Computed values

compound, case, method, remark, site-averaged Sc polar displacement δa [Å], b component of the average Sc polar displacement [Å], average polar displacement of Sc along c [Å], polarization estimated from nominal ionic charges [μC/cm²]
perovskite phase of GdScO3, "(001) film at +3% biaxial strain, space group Cc, pseudocubic axes a ≤ b", PBEsol, not checked against measurements, 0.147, 0.147, 0.122, 64.6